DFT results

HSE06-D3(BJ)//r2SCAN+rVV10 with a ωB97M-V cluster correction run on (2×1)-reconstructed Si(100) carrying one Cl on every dimer atom, etch step (*Si)SiCl3 + *Si-Cl → *Si-*Si + SiCl4(g) (SiCl4 leaving, with a neighbour's Cl; once the site has reacted with 2 Cl2), 1.18 nm² surface cell (remark: r2SCAN+rVV10 missed its lab check on desorption; includes the strain of a crowded layer) finished: reaction energy to the separated products = -0.24 eV
LAK on r2SCAN geometries run on low-density amorphous InGaZnO4 (5.24 g/cm³), 24 Zn atoms, no defects, quench #8 (remark: such values missed their lab check; a learned potential made the glass) finished: site-averaged absolute value of C_Q for ⁶⁷Zn (all Zn sites) = 26.6 MHz, average absolute nuclear quadrupole coupling constant (C_Q) of ⁶⁷Zn for the 22 sites with 4-fold oxygen coordination = 24.0 MHz
r²SCAN run on amorphous oxide with a metal composition of In:Ga:Zn = 3:2:1, H atom (of a hydroxyl; nearest O at 0.984 and 1.76 Å; its O has In at 2.04 Å (which has 5 O), In at 2.16 Å (6 O)) at interstitial H (charge -1; as a hydroxyl; nearest metals In at 2.6 Å, In at 2.7 Å, In at 2.9 Å, In at 2.9 Å and Ga at 3.2 Å) (remark: such values missed their lab check, which had only other elements; a learned potential made the glass; it may ionize in a larger cell; metals trap two of the electrons, and in HSE06 such forms are almost never as stable as charge +1) finished: electric quadrupole coupling constant C_Q of the ²H nucleus = 0.231 MHz, asymmetry parameter of the nuclear quadrupole interaction = 0.09
vdW-DF2 run on adsorbed CF3 on bare W(110), undissociated, 0.88 molecules/nm² (remark: the same calculation in r2SCAN+rVV10 missed its lab check; at best metastable, as a reacted form is lower in r2SCAN+rVV10) finished: adsorption energy, defined as E(adsorbate/surface) − E(surface) − E(free adsorbate) = -2.29 eV
LAK on r2SCAN geometries run on amorphous Ga-Zn-O with Ga:Zn = 1:5, O atom (bonded to 1 Ga and 3 Zn at 1.83 to 2.10 Å), no defects, quench #2 (remark: such values missed their lab check; a learned potential made the glass) finished: ¹⁷O C_Q = -2.31 MHz
ωB97M-V/SMD//B3LYP-D4 run on aqueous-phase hydrolysis of the Si–O linkage in Si(CH3)2(OH)-OSi(OH)3, a cluster mimicking a low-dielectric-constant organosilicate, with the assistance of H3PO4, with 3 extra explicit water molecules and 1 M etchant, via an associative route (remark: this method missed its lab check) finished: gas-phase electronic contribution to the activation free energy at 25 °C = -13.3 kJ/mol, contribution of implicit solvation to the free energy of activation at 25 °C = 35.8 kJ/mol, zero-point correction to the Gibbs free energy barrier at 25 °C = 16.0 kJ/mol, thermal contribution to the activation enthalpy (excluding zero-point energy) at 25 °C = -3.9 kJ/mol, -TΔS term in the Gibbs free energy barrier at 25 °C = 65.7 kJ/mol
DD-r2SCAN run on monoclinic HfO2 (space group P21/c), Hg on Hf's site, net spin 1 μB at charge +1 and 0 μB at charge 0 finished: transition level ε(0/+1) measured from the VBM = 1.44 eV, transition level ε(0/+1) measured down from the CBM = 5.14 eV
r2SCAN-D4/SMD//B3LYP-D4 with no outer waters run on aqueous conversion of [Mn(OH)3(H2O)]⁻ (distorted tetrahedral, sextet) to [Mn(OH)3]⁻ (trigonal planar, sextet), reaction balanced with liquid water (remark: not checked against measurements) finished: standard Gibbs energy difference (products − reactants) at 25 °C = 11.0 kJ/mol
BEEF-vdW on rescaled rev-vdW-DF2 geometries run on Ti in place of one Al atom 2.2 Å below the Al/Ir-terminated IrAl(110) surface (remark: the same calculation in rev-vdW-DF2 missed its lab check on pure metals) finished: ΔE_sub (Ti from Ti(s), Al to Al(s)) = -0.23 eV, seg. energy (ref. like site at depth 4.4 Å, negative favors this site) = -0.28 eV
ωB97M-V//r2SCAN+rVV10 run on OH-terminated amorphous Al2O3 (7.2 OH nm⁻²), inhibitor layer of dichlorodimethylsilane (bound by SiMe2Cl2 + H* → SiC2H6Cl* + HCl), 1.11 nm² supercell (remark: r2SCAN+rVV10 missed its lab check on layers' densities and losses; one patch of a glass that a learned potential made; the slab has a lower form) finished: incremental reaction energy per molecule from 0 to 0.9 molecules per nm² = -0.78 eV, incremental reaction energy per molecule from 0.9 to 1.8 molecules per nm² = -0.86 eV, incremental reaction energy per molecule from 1.8 to 2.7 molecules per nm² = -0.48 eV, incremental reaction energy per molecule from 2.7 to 3.6 molecules per nm² = -0.08 eV, incremental reaction energy per molecule from 3.6 to 4.5 molecules per nm² = 2.03 eV
HSE06 run on substitutional W on the Se site in freestanding 2H-WSe2 monolayer finished: favoured charge state q for EF in the middle of the gap = 0.00 e, upper limit of the stable charge-state range = 1 e, lowest accessible stable charge state q = -1 e
ωB97M-V/C-PCM//B3LYP-D4 run on Si–O bond cleavage by aqueous HF2⁻ in the low-k organosilicate cluster model Si(CH3)2(OH)-OH, with 3 extra explicit water molecules and 1 M etchant, via an associative route (remark: this method missed its lab check) finished: Gibbs free energy of the reactant complex relative to the separated reactants at 25 °C = 15.4 kJ/mol, Gibbs free energy of the first transition state (Si-F bond formation and H transfer) relative to the separated reactants at 25 °C = 71.6 kJ/mol, ΔGIM relative to the sum of the isolated reactants (adduct intermediate, T = 25 °C) = 47.3 kJ/mol, Gibbs energy at 25 °C of the second transition state, where the silicon–oxygen bond breaks, referenced to infinitely separated reactants = 49.3 kJ/mol, ΔG of the product complex vs. separated reactants (25 °C) = 10.7 kJ/mol
ωB97M(2)//PBE0-D3(BJ) run on gas-phase reaction Al(GeH3)Cl2 → AlCl2 + GeH3 (remark: not checked against measurements) finished: ΔH_diss(298 K) of the bond = 288.7 kJ/mol
r2SCAN+rVV10 run on one Mo adatom on 4% biaxially tensile-strained free-standing monolayer 1H-MoS2 with two S vacancies, one on each face, as near as they can be (remark: not checked against measurements; assumes that the spin changes freely; leaving the opening costs more) finished: through-sheet diffusion barrier from where the atom lands = 1.29 eV, through-plane migration barrier across the sheet from the deepest site = 1.37 eV
ωB97M-V//ωB97X-D3(BJ) run on gas-phase ion-pair formation e⁻ + MoO2Cl2(OMe2) → MoOCl2(OMe2)⁺ + O⁻ + e⁻ (remark: not checked against measurements) finished: thermochemical threshold at 0 K = 11.42 eV
transition-state theory on r2SCAN+rVV10 run on H-free amorphous silicon oxycarbide with 9 at.% C (Si42C10O64 model), one Ar atom, at the migration bottleneck of one glass model, inside a ring with 10 Si, 1 C and 9 O members, centred 2.33 Å from the nearest atom before gas insertion, tightest contact 2.57 Å from guest Ar to host O (remark: not checked against measurements; the glass is a bond-switching model; may hold only below about 10^5 Pa; uncertain by an order of magnitude or more; a real film may be far more permeable) finished: log_10 of the 25 °C dilute-gas permeability through that cell, expressed in mol s⁻¹ m⁻¹ Pa⁻¹ = -29.7
r²SCAN run on amorphous oxide with a metal composition of In:Ga:Zn = 1:1:2, In atom (with a share of the trapped electrons; neighbours O at 2.05, 2.12, 2.22 and 2.36 Å; nearest metal In at 2.74 Å; 2.78 Å from the defect) at interstitial H (charge -1; as a hydroxyl; nearest metals Ga at 2.4 Å, In at 2.7 Å, In at 2.8 Å, Zn at 3.0 Å and In at 3.0 Å) (remark: such values missed their lab check, which had only other elements; a learned potential made the glass; it may ionize in a larger cell; metals trap two of the electrons, and in HSE06 such forms are almost never as stable as charge +1; includes a lasting rearrangement of the glass) finished: quadrupole coupling constant C_Q of ¹¹⁵In = -347 MHz, asymmetry parameter of the nuclear quadrupole interaction = 0.60
CCSD(T)//ωB97X-D3(BJ) run on gaseous PFCl, name: chlorofluorophosphorus (remark: not checked against measurements) finished: ionization energy without geometry relaxation = 8.89 eV, adiabatic ionization energy = 8.68 eV, E(neutral) − E(anion) with both at the neutral equilibrium geometry = 0.96 eV, adiabatic electron affinity Eea = 1.22 eV, vertical detachment energy (VDE) of the anion = 1.44 eV
PBEsol run on interstitial N at the metastable form of the coincidence interface of Al3Sc(111) with N-terminated wurtzite AlN(000-1), interfacial solute density of one atom per 1.16 nm², 4:13 surface cells in coincidence at 13.9°, AlN side strained by 3.2% and 3.2% (remark: not checked against measurements; an idealized interface, with no sites tried inside the AlN; the clean interface may be only metastable) finished: segregation energy of the most favorable segregation site, with respect to an interstitial site in bulk Al3Sc (negative for binding) = -1.74 eV
ωB97M-V//ωB97X-D3(BJ) run on gas-phase DEA reaction SiH2(NCO) + e⁻ → SiH(NCO) + H⁻ (remark: not checked against measurements) finished: thermochemical threshold at 0 K = 1.64 eV
scalar-relativistic ωB97M-V run on isolated system of one neutral helium atom and one neutral germanium atom, lowest state found, referenced to the free atoms (remark: not checked against measurements) finished: interaction energy ΔE_int at 2.2 Å = 0.091 eV, interaction energy ΔE_int at 2.4 Å = 0.027 eV
HSE06 run on ordered ZnSe0.25S0.75 (space group P-43m, cubic), As_Se center, alloy with ordered site occupancies (remark: the host's gap may be too narrow; not checked against measurements) finished: transition level ε(0/+1) measured from the VBM = 0.50 eV, transition level ε(0/+1) measured down from the CBM = 2.53 eV, transition level ε(−1/0) measured from the VBM = 0.93 eV, transition level ε(−1/0) measured down from the CBM = 2.10 eV
r2SCAN+rVV10 run on perovskite SrTiO3 with 1 Hf for Ti in 4 formula units, (110) film at -2% biaxial strain, space group P1 (remark: not checked against measurements; for one orientation of the dopants) finished: oxygen character of the valence-band-edge states = 0.96, titanium character of the conduction-band-edge states = 0.90, oxygen character of the conduction-band-edge states = 0.07
r²SCAN run on diiridium phosphide (Ir2P) (space group Fm-3m, cubic) (remark: not checked against measurements; the lattice has imaginary phonons at 295 K in one or more functionals) finished: squared intraband plasma frequency in energy units, ħ²ω_p² = 63.0 eV²
r2SCAN-D4//ωB97X-D3(BJ) run on gas-phase dissociative electron attachment e⁻ + dmbd → CH3C(CH2)C(CH)CH3 + H⁻, parent molecule: 2,3-dimethyl-1,3-butadiene (remark: not checked against measurements) finished: thermochemical threshold at 0 K = 3.85 eV
PBE0-D3(BJ) run on the gas-phase reaction Ag(OEt) → Ag + OEt (remark: not checked against measurements) finished: ΔH_diss(298 K) of the bond = 157.9 kJ/mol, reaction entropy at a temperature of 298 K and a pressure of 1 bar = 124 J/(mol K)
ωB97M-V/SMD//B3LYP-D4 run on sixth transition state in the aqueous cleavage of the Si-N bond of Si(NHSiH3)2F-NHSiH3 (a cluster model of silicon nitride) by water (helped by H3PO4), 3 further explicit waters, etchant at 1 mol/L, associative path; at this point: Si-O breaks and H transfer finished: Wiberg bond index (WBI) for the Si-N bond to the departing group = 0.43, partial charge on the central Si from IAO population analysis = 1.77 e, IAO charge on the leaving N = -0.91 e
PBEsol on r2SCAN geometries run on beryllium oxide (BeO) (space group P63mc, hexagonal), 1/3[-1-123](11-22) slip, interplanar spacing 0.86 Å at the slip plane (remark: not checked against measurements) finished: unstable stacking fault energy γ_usf with in-plane relaxation also allowed = 2935 mJ/m²
LAK on r2SCAN geometries run on amorphous In-Zn-O with In:Zn = 1:2, Zn atom (bonded to 4 O at 1.94 to 2.11 Å), no defects, quench #2 (remark: such values missed their lab check; a learned potential made the glass) finished: nuclear quadrupole coupling constant C_Q of ⁶⁷Zn = 34.0 MHz
transition-state theory on HSE06-D3(BJ)//r2SCAN+rVV10 run on amorphous Si3N4 bearing 4.3 fluorine atoms and 4.3 NH groups per square nanometer, reaction F* + HfCl4 → Cl* + HfFCl3, 1.16 nm² supercell, gas pressure 10 Pa (remark: r2SCAN+rVV10 missed its lab check on sticking probabilities; its edge-sharing tetrahedra may be unusually reactive; one patch of a glass that a learned potential made; the slab has a lower form) finished: log10 of the surface reaction rate constant relative to the adsorbed state, k in s⁻¹, T = 250 °C = 1.2
rev-vdW-DF2 run on the reaction CO* → C* + O* on Ru(0001) precovered with 9.8 CO per nm², 1.02 nm² cell (remark: this method missed its lab check on clean surfaces' barriers) finished: intrinsic activation energy of the surface step, from the adsorbed reactant = 2.47 eV, transition-state energy relative to the separately adsorbed products = 1.95 eV, TS energy vs. gas-phase reactant = 0.73 eV, ΔΔE_TS (covered − clean, each vs. gas phase) = 0.73 eV
rev-vdW-DF2 run on elementary step CH3N(CH3)CH2C(CH3)(O)O* + * → CH3N(CH3)CHC(CH3)(O)O* + H* on Cu(111) (remark: not checked against measurements) finished: ΔrE for separately adsorbed species = 0.72 eV